Simulation summary

- Hf1 Ir1 Si2 (Pmma, orthorhombic): SevenNet-l3i5 (machine-learned potential) (remark: doubtful: it relaxed to a cell whose proportions differ from the given one's by over 8%) E_form -0.6 eV/atom
- Al4 Ho1 Mn1 (Cmcm, orthorhombic): DFT (PBE) E_form -0.3 eV/atom
- B1-MoN (Fm-3m): optB88-vdW E_form -0.2 eV/atom [observed: MoN (phase not stated): formation enthalpy = -70 kJ/mol]
- Pb3 S2 Se2 Zn1 (Cm, monoclinic): MACE-MPA-0 (machine-learned potential) E_form -0.5 eV/atom